Simulation summary

We ran LDA on GeSiO4 (Cmmm) and found that its volume is 9 Å³ per atom.